Calculated properties

Compound & Space group & System & Theory & Remark & Result \\
\hline
pre-reaction complex of the gas-phase protolysis Hf(CH$_{3}$O)$_{2}$(NH$_{2}$)$_{2}$ + NH$_{3}$ → Hf(CH$_{3}$O)(NH$_{2}$)$_{3}$ + CH$_{3}$OH & - & singlet state & ωB97X-D3(BJ) & - & Hf-O distance (bond that the reaction breaks) 1.99 Å; Hf-O Mayer bond order (bond that the reaction breaks) 0.92; H-N distance (bond that the reaction breaks) 1.01 Å; H-N Mayer bond order (bond that the reaction breaks) 0.98; Hf-N distance (bond that the reaction forms) 2.43 Å; Hf-N Mayer bond order (bond that the reaction forms) 0.28 \\
reaction AlH3(N(CH3)3)* → AlH3* + N(CH3)3* on Al/Ir-terminated IrAl(110) precovered with 2.9 CH2CHCH2 per nm² & - & slab area 1.02 × 10⁻¹⁴ cm² per cell & rev-vdW-DF2 & this method missed its lab check on clean surfaces' barriers; the barrier may be far too high, as the path may not begin at the reactant's lowest pose; only an estimate, as no saddle converged & energy of the transition state relative to the gas-phase reactant -2.22 eV; energy of the transition state less that on the clean surface, both relative to the gas 0.55 eV \\
aqueous conversion of [Y(C2O4)2(H2O)4]⁻ (dodecahedral, singlet, ligand bound by 4 carboxyl O) to [Y(C2O4)2(H2O)3]⁻ (pentagonal bipyramidal, singlet, ligand bound by 4 carboxyl O) & - & balanced by liquid water; ligand, in any protonation state: oxalate & LC-ωPBE-D3(BJ)/SMD//B3LYP-D4 with no outer waters & not checked against measurements & standard Gibbs energy change at 25 °C 1.2 kJ/mol \\
H transfer to the surface (SiH$_{4}$* → SiH$_{3}$* + H*) on the Si-terminated CoSi$_{2}$(111) slab with a preadsorbed Co layer of 5.4 atoms nm⁻² & - & slab area 1.12 × 10⁻¹⁴ cm² per cell & r2SCAN+rVV10//rev-vdW-DF2 & the same calculation in rev-vdW-DF2 missed its lab check on clean surfaces' barriers; may include the slab's own magnetism; no saddle was found on the path; the top lies below the separated reactants or products & energy of the proposed path's top above the separately adsorbed products 1.23 eV; energy of the proposed path's top relative to the gas-phase reactant -1.74 eV \\
cleavage of adsorbed SiH$_{2}$Cl$_{2}$ to adsorbed SiHCl$_{2}$ plus adsorbed H on Ru/Si-terminated CsCl-type RuSi(110) precovered to 3.1 PF$_{3}$ per nm² & - & slab area 0.97 × 10⁻¹⁴ cm² per cell & RPBE//rev-vdW-DF2 & not checked against measurements; it may split as it lands & reaction energy (each species adsorbed separately) -0.08 eV \\
amorphous InZnO_x (In/Zn = 2/1) & - & In atom (bonded to 5 O; to 6 O without the defect; 2.39 Å from the defect) at an O vacancy (charge 0; the missing O was bonded to 3 In and 1 Zn; nearest metals In at 1.2 Å, In at 2.2 Å, In at 2.4 Å, Zn at 2.6 Å and In at 3.6 Å) & LAK on r2SCAN geometries & such values missed their lab check, which had only other elements; a learned potential made the glass; it may ionize in a larger cell & quadrupole coupling C_Q of ¹¹⁵In 254 MHz \\
zincite (ZnO) & - & $\mathrm{Ru_{Zn}}$ center, spin-polarized, total moment 5 μB at charge state +1 and 4 μB at charge state 0 & r2SCAN & one charge would lose its carrier to a band; the carrier changes its orbital on the way; such barriers missed their lab check, and real ones can be far lower & classical capture barrier from the configuration-coordinate curves (hole capture at charge 0) 0.14 eV \\
amorphous phase of In-Ga-Zn-O with 2:3:1 cation stoichiometry & - & Ga atom (bonded to 4 O; 2.70 Å from the defect) at interstitial H (charge -1; as a hydroxyl; nearest metals Zn at 2.4 Å, In at 2.5 Å, In at 2.5 Å, Ga at 2.7 Å and Ga at 2.7 Å) & LAK on r2SCAN geometries & such values missed their lab check; a learned potential made the glass; metals trap two of the electrons, and in HSE06 such forms are almost never as stable as charge +1 & quadrupole coupling C_Q of ⁷¹Ga 11.6 MHz \\
Ti2CN & I41/amd & Zn on Ti's site, an ordered alloy & r2SCAN & not checked against measurements & solution energy (against bulk Zn and bulk Ti) 4.70 eV \\
O_i point defect near the interface of a-HfO$_{2}$ on a-InGa$_{3}$Zn$_{2}$O$_{8}$ & - & in amorphous HfO$_{2}$, 3.1 Å away from interface 1, relaxed coordination 1 × Hf + 2 × O in charge state +2 and 4 × Hf in charge state -2 & HSE06 & one site in one model; the defect moves or rebonds away from this site; its depth differs with its charge & net spin moment (charge state -2) 0.00 μB; length of the O atom's shortest bond, to Hf (charge state -2) 2.091 Å; intrinsic atomic orbital (IAO) charge of the O atom (charge state -2) -0.72 e \\
Hf at the Cu(111)/α-Al$_{2}$O$_{3}$(0001) coincidence interface with Al-terminated α-Al$_{2}$O$_{3}$ & - & most compressed Cu site substituted (one solute per 0.72 nm²), 13:4 commensurate cells, misorientation 13.9°, Al$_{2}$O$_{3}$ strains -4.2% and -4.2% & r2SCAN & not checked against measurements; an idealized interface, with no sites tried inside the Al2O3; the cell's two interfaces act on each other across the thin layer & segregation energy from a substitutional site in bulk Cu (negative if bound) -2.04 eV \\
MgO & Fm-3m & Li on Mg's site next to Li on Mg's site, charge 0, spin 1, about D2h symmetry, nucleus: O with 6 Mg at 2.10 to 2.17 Å, 2.77 Å from the atom with the most spin, mean of 2 alike & PBEsol on HSE06 geometries & HSE06, which gave the structure, may spread the hole too far; not a gapped ground state in this method & isotropic ¹⁷O hyperfine coupling a -2.95 MHz; axial ¹⁷O hyperfine coupling b (A∥ = a + 2b) -7.24 MHz; quadrupole coupling eQVzz/h of ¹⁷O -1.50 MHz; net spin on the atom (in its Voronoi cell) 0.097 electrons \\
A-type La$_{2}$O$_{3}$ & - & $\mathrm{Co_{La}}$ center, total magnetic moment 3 μB for q = -1 and 2 μB for q = -2, metastable configuration at q = -1 & r2SCAN & it has rearranged away from the named sites; this method missed its lab check & transition level above valence band (-1/-2) 2.68 eV; transition level below conduction band (-1/-2) 1.55 eV \\
hexagonal Ti & P6$_{3}$/mmc & freestanding 3.94-nm-thick (0001)-oriented thin film, conduction along [1$\bar{1}$00] at 300 K, 17 atomic planes thick & PBEsol on rescaled r2SCAN geometries & not checked against measurements; functionals differ widely on its moments & ballistic conductance per width (Fermi level shifted by -0.2 eV) 32.3 G₀/nm; ballistic conductance per width (Fermi level shifted by -0.1 eV) 33.2 G₀/nm; ballistic conductance per width (Fermi level shifted by +0.1 eV) 40.9 G₀/nm; ballistic conductance per width (Fermi level shifted by +0.2 eV) 51.9 G₀/nm \\
amorphous InGaO_x (In/Ga = 1/1) & - & Ga atom (bonded to 4 O; 3.25 Å from the defect) at interstitial H (charge -1; as H on metal; nearest metals In at 1.8 Å, Ga at 2.9 Å, Ga at 3.0 Å, Ga at 3.2 Å and Ga at 3.3 Å) & HSE06 on r2SCAN geometries & such values missed their lab check; a learned potential made the glass; usually not the lowest form at this charge & quadrupole coupling C_Q of ⁷¹Ga 24.9 MHz \\
monoclinic HfO2 & P21/c & Si on Hf's site next to a vacancy of O, on the O site with 3 Hf neighbours at a mean 2.08 Å, net spin 1 μB at charge +1 and 0 μB at charge 0, in a metastable form at charge +1 & HSE06 & one charge is never the lowest (negative U); the host also self-traps holes; such energies were too low in their lab check & vertical emission energy if radiative (hole capture at charge 0) 1.89 eV; vertical photoionization energy (hole release from charge +1) 4.89 eV \\